Simulation summary

| Crystal | Case | Theory | Remark | Average C-W bond length to the surface [Å] | Average N-W bond length to the surface [Å] | Mean Bader charge of the largest adsorbed fragment of a molecule [e] | Change in the surface-normal dipole moment per cell compared with the uninhibited surface, positive if its positive end is on the vacuum side [e Å] |
|---|---|---|---|---|---|---|---|
| pristine W(110) | full inhibitor layer of pyrrole (bound by pyrrole → C4H4N* + ½ H2), 4.7 molecules per nm² in a 1.48 nm² surface cell | r2SCAN+rVV10 | the full layer is unfavourable at 200 °C and 100 Pa | 2.38 | 2.09 | -0.98 | 1.20 |